Formula; Space group; experimental value; Method; Formation energy [eV atom⁻¹]
Mn3Ni2O24P6Sb; P1, #1; -; r2SCAN+U; -2.15
MgZrCr; P4/nmm; -; r2SCAN meta-GGA; 0.06
AlMg2Pd4Y; R-3m, #166; -; r2SCAN meta-GGA; -0.79
Al2Ga2Zn; Ibam, #72; -; r2SCAN meta-GGA; 0.09
Ag3AuSr; Cmcm, #63; -; r2SCAN meta-GGA; -0.28
Be17Ca12O29; F-43m, #216; -; r2SCAN meta-GGA; -3.06
C19H18FNO; P21, #4; -; r2SCAN+rVV10; -0.14
AgPd3Sr2; R-3m, #166; -; r2SCAN meta-GGA; -0.57
KLi6O6Sb; R-3m, #166; -; r2SCAN meta-GGA; -2.02
Mg5Ag5Zn2; R-3m; -; r2SCAN meta-GGA; -0.13
F5Rb2Rh; P4/mmm, #123; -; r2SCAN meta-GGA; -2.48
MoNbS4; P-6m2, #187; -; r2SCAN+rVV10; -1.09
Al2MgPd9; P4/mmm, #123; -; r2SCAN meta-GGA; -0.55
Cu3Ge4La2Ru; P-4m2, #115; -; r2SCAN meta-GGA; -0.55
CeLi2Se4Y; P2/m, #10; -; r2SCAN meta-GGA; -1.94
C17H14ClN3O4S; P-1, #2; -; r2SCAN+rVV10; -0.14
AgAuCu; C2/m, #12; -; r2SCAN meta-GGA; -0.03
F4FrZn; I4/mcm, #140; -; r2SCAN meta-GGA; -2.33
NaSrPd4; F-43m; -; r2SCAN meta-GGA; -0.47
YAgHg2F8; I422; -; r2SCAN meta-GGA; -2.48
CrO5Sr2; C2/m, #12; -; r2SCAN meta-GGA; -2.60
Er3Na3S8Zr; R-3m, #166; -; r2SCAN meta-GGA; -2.08
CaNiZn2; Cmcm, #63; -; r2SCAN meta-GGA; -0.27
AuCaTe3Y; P21/m, #11; -; r2SCAN+rVV10; -1.33
Al2CaGa6; Immm, #71; -; r2SCAN meta-GGA; -0.13
B2Ir2Sr; Fddd, #70; -; r2SCAN meta-GGA; -0.73
O6Se2Zr; P-3m1, #164; O6Se2Zr (phase not stated): formation enthalpy = -1609.5 kJ/mol (298.15 K, HF solution calorimetry); r2SCAN+rVV10; -1.78
Po3U; P21/m, #11; -; r2SCAN+rVV10; -0.50
Mn4Nb2O9; Cc, #9; -; r2SCAN+U; -2.51
Hf2N4ScTi; P2/m, #10; -; r2SCAN meta-GGA; -1.99
Ga8RhZr2; P4/mmm, #123; -; r2SCAN meta-GGA; -0.53
CrCs3Sc2Se6; C2/m, #12; -; r2SCAN+rVV10; -1.59